F₆Pb₂Zn [#139], on the lattice of Ba2ZnF6 / r2SCAN / onset of strong absorption (10 per μm) 5.423 eV / reflectance at 589 nm 8.455 % / refractive index at 589 nm 1.820 / extinction coefficient at 589 nm 0.000 / refractive index at 193 nm 2.032 / extinction coefficient at 193 nm 1.045
potassium hexafluororuthenate(V) [#148] / r2SCAN / onset of strong absorption (10 per μm) 3.679 eV / reflectance at 589 nm 8.882 % / refractive index at 589 nm 1.849 / extinction coefficient at 589 nm 0.000 / refractive index at 193 nm 2.242 / extinction coefficient at 193 nm 0.343
AlAsPSc [#8] / PBEsol / onset of strong absorption (10 per μm) 1.062 eV / reflectance at 589 nm 50.67 % / refractive index at 589 nm 4.259 / extinction coefficient at 589 nm 2.622 / refractive index at 193 nm 1.311 / extinction coefficient at 193 nm 2.457
HfGeO4 [I41/a] / PBEsol / onset of strong absorption (10 per μm) 4.649 eV / reflectance at 589 nm 14.61 % / refractive index at 589 nm 2.237 / extinction coefficient at 589 nm 0.000 / refractive index at 193 nm 2.978 / extinction coefficient at 193 nm 0.785
AsO₆SbSr [#149], +1.5% shear strain between [1-100] and [0001] / r2SCAN / onset of strong absorption (10 per μm) 4.904 eV / reflectance at 589 nm 9.092 % / refractive index at 589 nm 1.863 / extinction coefficient at 589 nm 0.000 / refractive index at 193 nm 1.859 / extinction coefficient at 193 nm 0.538
K2HfHF5 [Amm2] / PBEsol / onset of strong absorption (10 per μm) 5.249 eV / reflectance at 589 nm 6.211 % / refractive index at 589 nm 1.664 / extinction coefficient at 589 nm 0.000 / refractive index at 193 nm 1.558 / extinction coefficient at 193 nm 0.154
CdCu₂S₄Si [#31], at 5 GPa / HSE12 / onset of strong absorption (10 per μm) 4.324 eV / reflectance at 589 nm 18.83 % / refractive index at 589 nm 2.533 / extinction coefficient at 589 nm 0.000 / refractive index at 193 nm 2.587 / extinction coefficient at 193 nm 1.276
InMg₂O₆Sb [#146], -1% uniaxial strain along [0001] / HSE06 / onset of strong absorption (10 per μm) 5.210 eV / reflectance at 589 nm 8.411 % / refractive index at 589 nm 1.817 / extinction coefficient at 589 nm 0.000 / refractive index at 193 nm 2.062 / extinction coefficient at 193 nm 0.319
Ga₂MgN₄Sn [#42] / r2SCANh / onset of strong absorption (10 per μm) 3.454 eV / reflectance at 589 nm 17.38 % / refractive index at 589 nm 2.430 / extinction coefficient at 589 nm 0.001 / refractive index at 193 nm 2.598 / extinction coefficient at 193 nm 0.952
CsTlSe [P4/nmm] / rMS-RPBEl / onset of strong absorption (10 per μm) 2.710 eV / reflectance at 589 nm 23.35 % / refractive index at 589 nm 2.845 / extinction coefficient at 589 nm 0.248 / refractive index at 193 nm 1.402 / extinction coefficient at 193 nm 0.823
AgCu₃Si₂Te₈Zn₂ [#5], +1% biaxial strain in the (010) plane, other dimensions held / r2SCAN / onset of strong absorption (10 per μm) 1.445 eV / reflectance at 589 nm 29.81 % / refractive index at 589 nm 3.232 / extinction coefficient at 589 nm 0.714 / refractive index at 193 nm 1.691 / extinction coefficient at 193 nm 2.159
Hg₂PbS₃ [#9], on the lattice of CdHg2S3 / r2SCAN / onset of strong absorption (10 per μm) 2.231 eV / reflectance at 589 nm 32.24 % / refractive index at 589 nm 3.604 / extinction coefficient at 589 nm 0.280 / refractive index at 193 nm 1.444 / extinction coefficient at 193 nm 1.851
AlClS [#160], +1.6% uniaxial strain along [11-20], other dimensions held / DD-r2SCANH / onset of strong absorption (10 per μm) 7.423 eV / reflectance at 589 nm 8.936 % / refractive index at 589 nm 1.853 / extinction coefficient at 589 nm 0.000 / refractive index at 193 nm 2.270 / extinction coefficient at 193 nm 0.008
Cu₂GeMnS₄ [#121] / r2SCAN / onset of strong absorption (10 per μm) 1.983 eV / reflectance at 589 nm 29.33 % / refractive index at 589 nm 3.248 / extinction coefficient at 589 nm 0.581 / refractive index at 193 nm 2.218 / extinction coefficient at 193 nm 1.568
Ba₃O₄Pb [#38] / mTASK / onset of strong absorption (10 per μm) 4.131 eV / reflectance at 589 nm 11.36 % / refractive index at 589 nm 2.017 / extinction coefficient at 589 nm 0.000 / refractive index at 193 nm 1.952 / extinction coefficient at 193 nm 0.684
Pb₅S₃Te₃Zn [#156], on the lattice of Pb5CdS3Te3 / PBEsol / onset of strong absorption (10 per μm) 1.212 eV / reflectance at 589 nm 59.44 % / refractive index at 589 nm 5.863 / extinction coefficient at 589 nm 3.274 / refractive index at 193 nm 1.169 / extinction coefficient at 193 nm 1.849
hexagonal barium fluoride, at 4 GPa / TPSSh / onset of strong absorption (10 per μm) 8.416 eV / reflectance at 589 nm 5.757 % / refractive index at 589 nm 1.631 / extinction coefficient at 589 nm 0.000 / refractive index at 193 nm 1.771 / extinction coefficient at 193 nm 0.000 [observed: BaF2 (cubic, Fm-3m) at ambient pressure: refractive index = 1.475 (at 589 nm)]
LaYbH2O4 [Pm] / HSE06 / onset of strong absorption (10 per μm) 6.589 eV / reflectance at 589 nm 8.521 % / refractive index at 589 nm 1.825 / extinction coefficient at 589 nm 0.000 / refractive index at 193 nm 2.244 / extinction coefficient at 193 nm 0.091
Sb2SeO6 [Ccce] / HSE12s / onset of strong absorption (10 per μm) 3.793 eV / reflectance at 589 nm 18.79 % / refractive index at 589 nm 2.530 / extinction coefficient at 589 nm 0.000 / refractive index at 193 nm 2.715 / extinction coefficient at 193 nm 1.558
CaO₃Sb [#148], +1.5% shear strain between [11-20] and [0001] / PBE0 / onset of strong absorption (10 per μm) 3.847 eV / reflectance at 589 nm 13.79 % / refractive index at 589 nm 2.182 / extinction coefficient at 589 nm 0.000 / refractive index at 193 nm 2.410 / extinction coefficient at 193 nm 0.636
HfZr3O8 [I-42m], +1.5% biaxial strain in the (100) plane, other dimensions held / DD-RSH-CAM / onset of strong absorption (10 per μm) 6.921 eV / reflectance at 589 nm 12.24 % / refractive index at 589 nm 2.076 / extinction coefficient at 589 nm 0.000 / refractive index at 193 nm 2.551 / extinction coefficient at 193 nm 0.000
AsLiSSe [#8], +0.5% biaxial strain in the (100) plane / PBEsol / onset of strong absorption (10 per μm) 0.601 eV / reflectance at 589 nm 50.79 % / refractive index at 589 nm 2.550 / extinction coefficient at 589 nm 2.850 / refractive index at 193 nm 2.067 / extinction coefficient at 193 nm 1.776
CaSn₂Te₃ [#164] / B3LYP / onset of strong absorption (10 per μm) 2.199 eV / reflectance at 589 nm 42.47 % / refractive index at 589 nm 4.718 / extinction coefficient at 589 nm 0.333 / refractive index at 193 nm 0.871 / extinction coefficient at 193 nm 1.918
BrI₆Rb [#166] / HLE16 / onset of strong absorption (10 per μm) 1.615 eV / reflectance at 589 nm 32.65 % / refractive index at 193 nm 1.463 / extinction coefficient at 193 nm 0.000